Simulation summary

cyclo[CH(CH3)CH2CH2CH2CH2] species on the Al-terminated (110) face of D0₂₃-ZrAl3 by detailed balance with unit sticking on optB88-vdW//rev-vdW-DF2 (remark: the same calculation in rev-vdW-DF2 missed its lab check on binding energies) => log10 of the desorption rate constant in s⁻¹ at 200 °C 10.3, log10 of the desorption rate constant in s⁻¹ at 300 °C 11.2, log10 of the desorption rate constant in s⁻¹ at 400 °C 11.8
zinc-blende indium(III) phosphide, O–O complex (O_P–O_P), charge +2, C2v symmetry, local vibrational mode: the 3rd highest of 6, shared by the defect's O and O by HSE06 at r2SCAN's lattice (remark: the structure may be metastable in r2SCAN) => harmonic vibrational frequency (64-site supercell, single k-point) 392 cm^-1